First-principles data

- Pt10CoNi (space group P2/m): HSE06 (remark: not the ground state) volume 15.0 Å³/atom
- WRe4Ta2 (space group C2/m): HSE12s volume 15.6 Å³/atom